Calculated properties

compound & symmetry & case & theory & remark & result \\
\hline
H interstitial in amorphous Ga-Zn-O (Ga:Zn = 1:2) & - & mean over samples & HSE06 + transition-state theory with r2SCAN prefactors & a learned potential made the glass; the activation energy is too high, to judge by measurements & defect diffusivity at 100 °C in charge state +1, as log10(D in cm²/s) -19.4; defect diffusivity at 200 °C in charge state +1, as log10(D in cm²/s) -15.6; defect diffusivity at 300 °C in charge state +1, as log10(D in cm²/s) -13.1; defect diffusivity at 400 °C in charge state +1, as log10(D in cm²/s) -11.4 \\
the reaction N2H4* + O* → NH2NH* + OH* on W(110) & - & - & harmonic transition-state theory on rev-vdW-DF2 & this method missed its lab check on barriers; the barrier may be too low, as DFT didn't follow the whole path & log₁₀(k$_1$/s⁻¹), forward step, per site with θ = 1 for each adsorbed reactant, T = 200 °C 7.4; log₁₀(k$_1$/s⁻¹), forward step, per site with θ = 1 for each adsorbed reactant, T = 300 °C 8.3; log₁₀(k$_1$/s⁻¹), forward step, per site with θ = 1 for each adsorbed reactant, T = 400 °C 9.0; base-10 logarithm of the per-site reverse rate constant in s⁻¹ at 300 °C and unit coverages 8.0 \\
a-Al$_2$O$_3$ with an OH site density of 7.2 sites/nm² & - & reaction O-H* + Hf(NMe2)4 → O-Hf(NMe2)3* + HNMe2 (Hf(NMe2)4 = tetrakis(dimethylamido)hafnium) at a full inhibitor layer of acetylacetone (enol) (bound by Hacac + OH* → C5H7O2* + H2O; 3.6 per nm²), lateral cell area 1.11 nm², under 10 Pa of gas & transition-state theory on r2SCAN+rVV10 & not checked against measurements; from a constrained structure, not a true saddle; one patch of a glass that a learned potential made; the slab has a lower form; with estimated vibrations & log10 of the net turnover frequency in s⁻¹ at 150 °C, neglecting competing reactions -18.2; log10 of the net turnover frequency in s⁻¹ at 250 °C, neglecting competing reactions -15.8; log10 of the net turnover frequency in s⁻¹ at 350 °C, neglecting competing reactions -14.1 \\
ordered Hf$_{0.5}$Zr$_{0.5}$O$_2$ & #65 & C on the Hf site & hybrid DFT (HSE06) & - & d$_{NN}$(C–O) at q = +4 1.27 Å; C displacement from the ideal lattice site, charge state +4 1.24 Å; d$_{NN}$(C–O) at q = 0 1.29 Å; C displacement from the ideal lattice site, charge state 0 1.20 Å; d$_{NN}$(C–O) at q = -2 1.27 Å; C displacement from the ideal lattice site, charge state -2 1.83 Å \\
Sr$_2$TiO$_4$:La,Sc (RP structure, 2 La_Sr and 2 Sc_Ti per 4 f.u.) & - & lowest arrangement found, stress-free, space group Pc, the ideal Ruddlesden-Popper cell's axes a ≤ b, single domain at 0 K and fixed strain & DFT (LDA) & the same calculation in r2SCAN+rVV10 missed its lab check & orientationally averaged static dielectric constant 25.2; static dielectric constant along a 28.2; static dielectric tensor component ε$_{bb}$ 28.2; static permittivity ε$_c$ 19.2 \\
baddeleyite-type HfO$_2$ & - & N on the O site neighboring interstitial H, O site type: 3 × Hf at mean 2.08 Å, spin polarization 0 μB at q = +2 and 1 μB at q = +1 & DFT (r2SCAN) & one charge is never the lowest (negative U); one vibration describes it poorly; from an extrapolated curve; such barriers missed their lab check, and real ones can be far lower & electron capture barrier E$_b$ (classical, CCD, initial charge state q = +2) 0.00 eV; Marcus activation energy for electron capture by the defect in charge state +2 0.02 eV \\
α-SnO & - & N on the O site & r2SCAN+rVV10 with HSE06 band edges & this method missed its lab check & highest stable charge q 0.00 e; lowest stable charge state q -1 e \\
CH$_3$C* dissociation into CH$_3$* and C* on the Si-terminated Mo$_3$Si(110) surface & - & - & optB88-vdW//rev-vdW-DF2 & not checked against measurements & reaction energy at infinite separation of the adsorbed species 0.77 eV \\
wurtzite BeO & P63mc & Ga on Be's site, charge +1, no free-carrier scattering, 1e20 defects/cm³ & r2SCAN + T-matrix and Boltzmann transport & this method missed its lab check on dopants that give free carriers & mean phonon-defect scattering rate at 3 THz (mass perturbation only) 3.8 ns⁻¹; mean phonon-defect scattering rate at 4 THz (mass perturbation only) 22 ns⁻¹; mean phonon-defect scattering rate at 6 THz (mass perturbation only) 390 ns⁻¹; mean phonon-defect scattering rate at 8 THz (mass perturbation only) 100 ns⁻¹; mean phonon-defect scattering rate at 12 THz (mass perturbation only) 51 ns⁻¹; mean phonon-defect scattering rate at 16 THz (mass perturbation only) 64 ns⁻¹ \\
OH-terminated anatase TiO$_2$(001) (4.7 terminal OH nm⁻²) & - & S atom (in C2H5S; bonded to C, and to Ti of the surface; accepting an H bond from O) of the adsorbed product of the step OH* + EtSH → SEt* + H2O, θ = 0.78 nm⁻² & PBEsol ΔSCF on r2SCAN+rVV10 geometries & not checked against measurements; the real surface's full reconstruction is left out; the product may have lower forms & ΔBE(S 2p3/2) vs. S bonded to H and C in EtSH(g) -2.08 eV \\
the gas-phase dissociative electron attachment e⁻ + SnMe3Ph → SnMe3 + Ph⁻ & - & - & PBE0-D3(BJ)//ωB97X-D3(BJ) & not checked against measurements & thermochemical threshold at 0 K 2.38 eV \\
isolated neutral Hf–Re atom pair & - & lowest of the calculated electronic states & scalar-relativistic r2SCAN & - & energy gap between the two lowest electronic configurations found at 0.45 Å 0.40 eV; energy gap between the two lowest electronic configurations found at 0.5 Å 0.66 eV; energy gap between the two lowest electronic configurations found at 0.6 Å 0.17 eV; energy gap between the two lowest electronic configurations found at 0.7 Å 0.32 eV; energy gap between the two lowest electronic configurations found at 0.8 Å 0.76 eV; energy gap between the two lowest electronic configurations found at 1.8 Å 0.01 eV \\